1. SrCa₂Ga₂ (I4/mmm, No. 139): GGA-PBEsol formation energy per atom -0.30 eV/atom
2. (100)-oriented SrPd₂Si₂ surface (I4/mmm, No. 139), 8.5 Å film: r2SCAN+SOC average DOS within approximately ±0.2 eV of the Fermi level 0.593 states/eV per atom
3. Mg3Co4Si4 (I-43m), Zn substituting for Mg, 1 in 12: optB88-vdW average DOS within approximately ±0.4 eV of the Fermi level 0.409 states/eV per atom
4. NbSnS₂Se₂ (P-3m1, No. 164), Fe_{Sn} center, 1 in 4: HSE average DOS within approximately ±0.4 eV of the Fermi level 0.230 states/eV per atom, largest atomic spin magnetic moment 1.239 μB